When monoclinic ordered Mg0.5Zn0.5As (C2/m, No. 12) is calculated with r2SCAN+rVV10, the calculated band gap Eg is 0.00 eV. We ran HSE06+D3 on monoclinic Cs8Li5Cu3Te8 (cesium lithium copper telluride) (Pm, No. 6) and found that its calculated band gap Eg is 2.32 eV. When orthorhombic Sr2Sc2O5 (strontium scandium oxide) (Cmcm, No. 63) is calculated with PBE0, the calculated band gap Eg is 5.54 eV. We ran G0W0 with spin-orbit coupling on tetragonal hafnium germanate (I41/amd, No. 141) and found that its calculated band gap Eg is 6.95 eV. When orthorhombic CaTa2O4 (calcium tantalum oxide) (Pmm2, No. 25) is calculated with r2SCAN, the calculated band gap Eg is 1.56 eV. We ran HSE06 on orthorhombic NbO(AsO4) (Pnma, No. 62) and found that its calculated band gap Eg is 5.00 eV. When monoclinic (H3O)4(N2O5)(NO3)4 (C2, No. 5) is calculated with HSE06, the calculated band gap Eg is 5.17 eV. When USc6C6 (P1) is calculated with HSE06, the calculated band gap Eg is 0.49 eV.